formula, symmetry, case, theory, remark, result
In2AlPSb2, "P3m1, no. 156", -, r²SCAN, -, a-axis length 4.385 Å; c 21.62 Å
ordered Mg0.125Zn0.875O, "R3m, no. 160", "cobalt at the zinc position (site 4 of 7), 1 in 21", r²SCAN, -, "a-axis length 3.221 Å; c 63.02 Å; ⟨d_NN⟩ (dopant site, 4-fold coordination) 1.975 Å; volume change per atom -0.013 %"
Nb8AsP7, Amm2, "C substituting for P (site 3 of 5), 1 in 14", r²SCAN, -, "a-axis length 3.329 Å; lattice constant b 6.680 Å; c 22.88 Å; ⟨d_NN⟩ (dopant site, 6-fold coordination) 2.396 Å; volume change per atom -1.640 %"
VRu2Si, "P4/mmm, no. 123", -, GGA-PBEsol, -, a-axis length 4.147 Å; c 2.942 Å
Hf6Zr2CN7, "Pmmm, no. 47", "oxygen at the nitrogen position (site 5 of 5), 1 in 14", r²SCAN, -, "a-axis length 4.556 Å; lattice constant b 4.561 Å; c 9.122 Å; ⟨d_NN⟩ (dopant site, 6-fold coordination) 2.371 Å; volume change per atom 0.188 %"
Cu3SbSe4, "I-42m, no. 121", "silver at the copper position (site 1 of 2), 1 in 12", r²SCAN, -, "a-axis length 5.702 Å; c 11.33 Å; ⟨d_NN⟩ (dopant site, 4-fold coordination) 2.610 Å; volume change per atom 1.663 %"
Hg2SiTe4, "I-42m, no. 121", -, HSE, -, a-axis length 6.511 Å; c 11.44 Å; mass density 6.432 g/cc; mean distance to the closest neighbouring atom 2.612 Å; shortest interatomic distance 2.518 Å
Au4Ag, "I4/mmm, no. 139", "magnesium at the silver position, 1 in 5", r²SCAN, "doubtful: the k-mesh, or the interpolation on it, may be too coarse", a-axis length 2.910 Å; c 20.61 Å
MnIr8, "I4/mmm, no. 139", -, GGA-PBEsol, -, a-axis length 8.071 Å; c 3.801 Å
MgZnSe2, Cm, "Al substituting for Zn (site 1 of 2), under +0.8% of biaxial strain in the (10-10) plane ({211} on the underlying cubic axes), 1 in 8", GGA-PBEsol, -, "a-axis length 7.072 Å; lattice constant b 4.112 Å; c 13.74 Å; ⟨d_NN⟩ (dopant site, 4-fold coordination) 2.462 Å; volume change per atom 0.819 %"
Te2Br (ditellurium bromide), "Pnma, no. 62", "antimony at the tellurium position (site 1 of 4), 1 in 32", r2SCAN+D3(BJ), -, "a-axis length 14.84 Å; lattice constant b 4.020 Å; c 13.34 Å; ⟨d_NN⟩ (dopant site, 4-fold coordination) 2.910 Å; volume change per atom -1.199 %"
TaNb2VN4, "P-6m2, no. 187", "chromium at the vanadium position, 1 in 4", r²SCAN, -, "a-axis length 2.903 Å; c 11.26 Å; ⟨d_NN⟩ (dopant site, 6-fold coordination) 2.112 Å; volume change per atom -0.297 %"